Computed values

Calculations on CuCo2(AsO4)2 [P-1] with r2SCAN+U yield a Neel temperature of 35 K, a mean field temperature of 57 K, a Curie Weiss temperature of -38 K, a magnon bandwidth of 39 meV, a fastest magnon speed of 2.6 km/s and a slowest magnon speed of 1.2 km/s.
With r2SCAN, we obtain for the niobium tungsten silicide NbW4Si10 [I4/mmm, #139] a shear modulus of 191 GPa, a Young's modulus of 445 GPa, a Poisson ratio of 0.17, a density of 9.01 g/cm³, a hydrostatic bulk modulus of 222 GPa and a universal anisotropy index of 0.24.
Calculations on AgGa6Al2 [P-6m2] with r2SCAN yield a nearest neighbours (Ga–Ga) of 2.63 Å, a nearest neighbours (Ga–Al) of 2.83 Å and a nearest neighbours (Ag–Ag) of 2.89 Å.
Calculations on the copper platinum oxide Cu2PtO5 [C2/c, #15] with r2SCAN yield an elastic constant (C11) of 238 GPa, an elastic constant (C12) of 127 GPa, an elastic constant (C13) of 136 GPa, an elastic constant (C22) of 315 GPa, an elastic constant (C23) of 137 GPa and an elastic constant (C33) of 311 GPa.
With r2SCAN+rVV10, we obtain for the mercury selenide HgSe [Pnma, #62] a nearest neighbours (Hg–Se) of 2.57 Å.
Calculations on Hf3Zn7Al2 [R-3m] with r2SCAN yield a field gradient Vzz (Al) of -0.35 ×10²¹ V/m², a field gradient's asymmetry (Al) of 0.00, a quadrupole coupling size (Al) of 1.25 MHz and a highest NQR line (Al) of 0.376 MHz.
Calculations on the strontium silver gold antimonide Sr2AgAu3Sb4 [P-4m2, #115] with r2SCAN+rVV10 yield a wavelength (dip in reflectance) of 670 nm and a reflectance (dip in reflectance) of 42 %.
Calculations on intermetallic LaRhAg2 [I4/mmm, #139] with r2SCAN yield an interband ε2 (0.5 eV) of 3.1, an interband ε2 (0.75 eV) of 12, an interband ε2 (1 eV) of 15, an interband ε2 (1.25 eV) of 18, an interband ε2 (1.5 eV) of 18 and an interband ε2 (2 eV) of 18.